When rhombohedral niobium molybdenum carbide NbMo2C2 [R-3m, no. 166] is calculated with DFT (PBEsol), the c33 is 491.4 GPa, the c44 is 96.21 GPa, the Poisson's ratio νH in the Hill approximation is 0.304, the longitudinal sound speed in the polycrystalline material is 7.381 km s⁻¹, the S-wave velocity of the polycrystalline material is 3.915 km s⁻¹ and the elastic-constant Debye temperature TD is 572.8 K.
When Li3WO3F3 [R3] is calculated with Hartree-Fock, the c33 is 134.1 GPa, the c44 is 18.65 GPa, the Poisson's ratio νH in the Hill approximation is 0.307, the longitudinal sound speed in the polycrystalline material is 4.549 km s⁻¹, the S-wave velocity of the polycrystalline material is 2.401 km s⁻¹ and the elastic-constant Debye temperature TD is 365.2 K.
We ran DFT (PBEsol) on tetragonal CsRbCa2AsSb [P4mm, no. 99] and found that its c33 is 29.25 GPa, its c44 is 6.42 GPa, its Poisson's ratio νH in the Hill approximation is 0.271, its longitudinal sound speed in the polycrystalline material is 3.028 km s⁻¹, its S-wave velocity of the polycrystalline material is 1.697 km s⁻¹ and its elastic-constant Debye temperature TD is 167.5 K.
When trigonal PtSnS2Te2 [P3m1, no. 156] is calculated with optPBE-vdW, the c33 is 18.60 GPa, the c44 is 8.17 GPa and the Poisson's ratio νH in the Hill approximation is 0.327.
We ran hybrid DFT (HSE06) on rhombohedral scandium arsenide Sc3As2 [R-3m, no. 166] and found that its c33 is 133.8 GPa, its c44 is 22.21 GPa, its Poisson's ratio νH in the Hill approximation is 0.322, its longitudinal sound speed in the polycrystalline material is 5.135 km s⁻¹, its S-wave velocity of the polycrystalline material is 2.632 km s⁻¹ and its elastic-constant Debye temperature TD is 309.7 K.
When Sc3Pb [P63/mmc] is calculated with DFT (PBEsol), the c33 is 117.5 GPa, the c44 is 43.86 GPa, the Poisson's ratio νH in the Hill approximation is 0.289, the longitudinal sound speed in the polycrystalline material is 4.242 km s⁻¹, the S-wave velocity of the polycrystalline material is 2.310 km s⁻¹ and the elastic-constant Debye temperature TD is 270.8 K.
When tetragonal Zn-Mo-Pt compound ZnMoPt6 [P4/mmm, no. 123] is calculated with DFT (PBEsol), the c33 is 364.4 GPa, the c44 is 125.1 GPa, the Poisson's ratio νH in the Hill approximation is 0.325, the longitudinal sound speed in the polycrystalline material is 4.672 km s⁻¹, the S-wave velocity of the polycrystalline material is 2.380 km s⁻¹ and the elastic-constant Debye temperature TD is 323.6 K.
We ran DFT (PBEsol) on Li5AuO2Te [P4/mmm] and found that its c33 is 85.47 GPa, its c44 is 9.62 GPa, its Poisson's ratio νH in the Hill approximation is 0.331, its longitudinal sound speed in the polycrystalline material is 3.851 km s⁻¹, its S-wave velocity of the polycrystalline material is 1.935 km s⁻¹ and its elastic-constant Debye temperature TD is 262.1 K.
We ran DFT (PBEsol) on tetragonal strontium nickel ruthenium germanide SrNiRuGe2 [I-4m2, no. 119] and found that its c33 is 100.4 GPa, its c44 is 67.31 GPa, its polarization-averaged intraband plasma energy is 3.729 eV, its intraband plasma energy for polarisation parallel to the basal plane is 3.411 eV, its intraband plasma frequency ωp (E ∥ c) is 4.294 eV and its direction-averaged ρλ is 19.02 10⁻¹⁶ Ω m².
When TaNb2SiC4 [P3m1] is calculated with DFT (PBEsol), the c33 is 367.1 GPa, the c44 is 45.72 GPa, the Poisson's ratio νH in the Hill approximation is 0.348, the longitudinal sound speed in the polycrystalline material is 6.530 km s⁻¹, the S-wave velocity of the polycrystalline material is 3.150 km s⁻¹ and the elastic-constant Debye temperature TD is 448.4 K.
We ran hybrid DFT (HSE06) on tetragonal magnesium lanthanum indium nitride MgLa2InN [P4/mmm, no. 123] and found that its c33 is 90.22 GPa, its c44 is 65.92 GPa, its Poisson's ratio νH in the Hill approximation is 0.233, its longitudinal sound speed in the polycrystalline material is 4.741 km s⁻¹, its S-wave velocity of the polycrystalline material is 2.799 km s⁻¹ and its elastic-constant Debye temperature TD is 320.4 K.
When tetragonal barium magnesium phosphide BaMg2P2 [I4/mmm, no. 139] is calculated with DFT (PBEsol), the c33 is 74.20 GPa, the c44 is 16.38 GPa, the Poisson's ratio νH in the Hill approximation is 0.264, the longitudinal sound speed in the polycrystalline material is 4.895 km s⁻¹, the S-wave velocity of the polycrystalline material is 2.770 km s⁻¹ and the elastic-constant Debye temperature TD is 321.2 K.